DFT results

crystal & space group & case & method & remark & a$_{iso}$(²⁷Al) [MHz] & b(²⁷Al) = (A$_∥$ − A$_{iso}$)/2 [MHz] \\
\hline
wurtzite AlN & P63mc & Be on Al's site next to Ti on Al's site, charge +1, spin 1/2, about Cs symmetry, nucleus: Al with 4 N at 1.87 to 1.89 Å, 1.89 Å from the atom with the most spin & PBEsol on HSE06 geometries & the isotropic part lacks core polarization & -21.9 & 0.85 \\